Calculated properties

## Hg$_2$SrO$_2$Cl$_2$ in P2$_1$/c, Cl-site vacancy, Wyckoff 4e, x = 0.46, y = 0.6, z = 0.11
r²SCAN with HSE06 band edges results
unpaired electrons (charge +1): 0.00
unpaired electrons (charge 0): 1
unpaired electrons (charge -1): 0.00

## polar orthorhombic HfO$_2$ in Pca2$_1$, interstitial Ag
r²SCAN with HSE06 band edges results
remark: further charges may be stable
unpaired electrons (charge +3): 0.00
unpaired electrons (charge +2): 1
unpaired electrons (charge +1): 0.00
unpaired electrons (charge -1): 0.00

## Nb$_2$ZnBa$_3$O$_9$ in P-3m1, O-site vacancy, atomic position 6i: 0.17, 0.83, 0.68
r²SCAN with HSE06 band edges results
remark: further charges may be stable
unpaired electrons (charge +2): 0.00
unpaired electrons (charge +1): 1
unpaired electrons (charge 0): 0.00

## MgS in F-43m, Sc on Mg's site
r²SCAN with HSE06 band edges results
remark: further charges may be stable
unpaired electrons (charge +1): 0.00
unpaired electrons (charge 0): 1

## Sr$_3$BO$_3$P in P6$_3$/mmc, Li dopant on a Sr site, 4f (1/3, 2/3, z) with z = 0.6
r²SCAN with HSE06 band edges results
remark: further charges may be stable
unpaired electrons (charge 0): 1
unpaired electrons (charge -1): 0.00

## HfSiO4 in I41/amd, interstitial Al
r²SCAN with HSE06 band edges results
unpaired electrons (charge +3): 0.00
unpaired electrons (charge +1): 0.00
unpaired electrons (charge 0): 1
unpaired electrons (charge -1): 0.00
unpaired electrons (charge -2): 1
unpaired electrons (charge -3): 0.00

## 2H-WS$_2$, B dopant on a W site
r²SCAN+rVV10 with HSE06 band edges results
remark: further charges may be stable
unpaired electrons (charge 0): 1
unpaired electrons (charge -1): 2

## ScSr$_3$P$_3$ in P2$_1$/c, S dopant on a P site, Wyckoff 4e, x = 0.38, y = 0.08, z = 0.66
r²SCAN+rVV10 with HSE06 band edges results
remark: further charges may be stable
unpaired electrons (charge +1): 0.00
unpaired electrons (charge 0): 1

## β-SrNH, Sr-site vacancy
r²SCAN with HSE06 band edges results
unpaired electrons (charge +2): 0.00
unpaired electrons (charge +1): 1
unpaired electrons (charge 0): 0.00
unpaired electrons (charge -2): 0.00

## corundum-type Ta$_2$Mg$_4$O$_9$ in P-3c1, Li dopant on a Mg site, 4d (1/3, 2/3, z) with z = 0.31
r²SCAN with HSE06 band edges results
unpaired electrons (charge +1): 0.00
unpaired electrons (charge 0): 1
unpaired electrons (charge -1): 0.00

## Nb$_4$SrO$_{11}$ in P6$_3$22, Sr-site vacancy
r²SCAN with HSE06 band edges results
remark: further charges may be stable
unpaired electrons (charge +2): 2
unpaired electrons (charge -2): 0.00

## BaPdS2 in Cmcm, Co on Pd's site
r²SCAN+rVV10 with HSE06 band edges results
remark: further charges may be stable
unpaired electrons (charge +1): 2